Computed values

With rev-vdW-DF2, we obtain for CH3N adsorbed on Rh(111) a minimum adsorbate–surface N–Rh distance of 1.98 Å, a C–H bond length in the adsorbate of 1.10 Å and a C–N bond length in the adsorbate of 1.45 Å.